Simulation summary

## tetragonal TaVC2(110) slab (P4/mmm), 8.7 Å slab
PBEsol results
electron work function: 3.8 eV

## BaPtSb (P-6m2), neutral Sb interstitial, 24-atom cell
optB88-vdW results
electronic DOS in a window of about ±0.4 eV centered on the Fermi energy: 0.420 states/eV per atom

## tetragonal WGeSi(110) slab (I4mm), 13.9 Å slab
r2SCAN+D3(BJ)-ATM results
calculated energy gap: 0.0 eV

## monoclinic Bi2Sb2Se3Te3 (Cm)
HSE06@PBE results
calculated energy gap: 0.3 eV

## tetragonal AlCu (P4/mmm)
PBE results
remark: doubtful: the cell and its end members may not have kept one structure
ΔE_mix vs. Fm-3m Cu and Fm-3m Al: -152.4 meV atom⁻¹

## monoclinic Hf2Ti2NbN5 (Cm), neutral titanium-on-hafnium antisite (site 2 of 2), periodic cell with 30 atoms
PBEsol results
electronic DOS in a window of about ±0.4 eV centered on the Fermi energy: 0.385 states/eV per atom

## monoclinic HfWO5 (C2), neutral vacant oxygen site (next to 2 W), periodic cell with 28 atoms
r2SCAN results
M_tot per cell: 2 Bohr magnetons
highest spin moment of any atom: 0.682 Bohr magnetons

## 2H-aluminum nitride(11-20) slab, 11.0 Å slab
LAK results
remark: doubtful: it includes the strain energy of another functional's geometry
surface energy γ: 2.4 J m-2

## Cs2ZnBr4 (Pnma), Cl substituting for Br (site 3 of 3), 1 in 16
PBE results
lattice parameter a: 10.41 angstrom
b: 7.849 angstrom
lattice constant c: 14.06 angstrom
mean dopant–nearest-neighbour distance: 2.294 angstrom
relative change in mean atomic volume: -0.658 %

## cubic Cs2CdPbF6 (Fm-3m), neutral vacant cadmium site, 40-atom simulation cell, with respect to the elemental phases
r2SCAN results
remark: doubtful: it includes the strain energy of another functional's geometry
formation energy E_f: 5.7 eV

## hexagonal ZrTaN2 (P-6m2)
PET-OMAD-S (machine-learned potential) results
second-order elastic constant C44: 138.4 GPa

## triclinic In2AlP3 (P1)
PBEsol results
harmonic mean of the directional hole effective masses: 0.209 m_e

## tiemannite (mercury selenide), (110)-oriented surface, 4.4 Å slab
HSE06 results
calculated energy gap: 1.9 eV
experiment: bulk HgSe (F-43m): band gap 0.0 eV (zero-gap material)

## cubic ordered K0.5Rb0.5Au(110) slab (Fm-3m), 14.5 Å slab
PBE+D3 results
EA: 2.6 eV

## orthorhombic PdNiSi2 (Pmc21), neutral oxygen interstitial, periodic cell with 32 atoms
PBE results
electronic DOS in a window of about ±0.4 eV centered on the Fermi energy: 0.289 states/eV per atom

## tetragonal BaTiGe (P4/nmm), indium substituting for germanium, doped with 12.5% indium and biaxially strained by -1.6% in the (001) plane
PBE results
lattice parameter a: 4.244 angstrom
lattice constant c: 10.55 angstrom
mean dopant–neighbour distance over the 4 closest atoms: 2.869 angstrom
relative change in mean atomic volume: 0.149 %

## B19′ NiTi(010) slab, 8.0 Å slab
PBEsol results
average nearest-neighbour interatomic distance: 2.420 angstrom
film thickness (nucleus to nucleus): 5.835 angstrom
minimum interatomic distance: 2.406 angstrom

## trigonal GeBiSb3Se7 (P3m1), neutral vacant selenium site (site 5 of 7), 36-atom simulation cell, with respect to the elemental phases
r2SCAN results
remark: doubtful: it includes the strain energy of another functional's geometry
formation energy E_f: 1.4 eV

## orthorhombic TaWN2 (Pmm2), oxygen substituting for nitrogen (next to 6 Ta), on 1 of 12 sublattice sites
PBE results
ΔE_sub: 0.0 eV

## Sb4S3Te3, neutral Te vacancy (site 2 of 3) in a sheet, 20-atom cell
PBE results
remark: doubtful
VBM depth below vacuum: 4.6 eV

## trigonal RuIr (P-3m1)
r2SCAN results
electronic DOS in a window of about ±0.2 eV centered on the Fermi energy: 0.812 states/eV per atom

## rhombohedral YGaO3 (R3c)
r2SCAN results
bulk modulus K: 152 GPa

## CsCl-type nickel monoaluminide(110) slab, 6.1 Å slab
PBEsol results
surface energy γ: 1.8 J m-2

## triclinic SbI3Cl3F5 (P1)
PBE+D3(BJ) results
remark: doubtful
harmonic mean of the directional hole effective masses: 5.197 m_e